First-principles data

Crystal; Symmetry; System; Method; Volume per atom [A^3/atom]
trigonal SrCd₂As₂; #164; -; HSE06 hybrid DFT; 26.0
chalcopyrite CuBSe₂; -; ε_biax = -4.5% in the (100) plane; vdW-DF-cx; 16.6
tetragonal Ga₂BaO₄; #88; -; SevenNet-l3i5 (machine-learned potential); 14.6
tetragonal Al₂MgGeN₄; #121; -; DFT (PBEsol); 11.1